{"compound": "Au2CoCu", "space_group": "C2/m, no. 12", "system": "+1% (100) biaxial strain", "method": "DFT-PBEsol", "net magnetization [μB/atom]": 0.4}
{"compound": "ordered W0.75Mo0.25Fe2", "space_group": "P3m1, no. 156", "system": "-2% (10-10) biaxial strain", "method": "DFT-PBE", "remark": "doubtful", "net magnetization [μB/atom]": 0.4}
{"compound": "Co5CuRu", "space_group": "P-6m2, no. 187", "system": "+1.2% shear, axes [0001] and [1-100]", "method": "DFT-PBE", "net magnetization [μB/atom]": 1.0}
{"compound": "Fe2Ni3Ru3", "space_group": "Pmmm, no. 47", "method": "DFT-r2SCAN", "net magnetization [μB/atom]": 1.0}
{"compound": "GeSe8V3", "system": "freestanding sheet", "method": "DFT-PBE", "net magnetization [μB/atom]": 0.1}
{"compound": "Bi2FeO6Sc", "space_group": "R3, no. 146", "system": "+2% (0001) biaxial strain", "method": "LAK", "net magnetization [μB/atom]": 0.5}
{"compound": "DyMnSi", "space_group": "Pnma, no. 62", "method": "DFT-PBE", "net magnetization [μB/atom]": 2.3}
{"compound": "Ba2NbO6Ru", "space_group": "P4/mmm, no. 123", "system": "under 1.5 GPa", "method": "DFT-PBE", "net magnetization [μB/atom]": 0.0}